{"formula": "Co3RuNi4Si4", "sg": "Pm", "xc": "r²SCAN", "bulk modulus [GPa]": 208}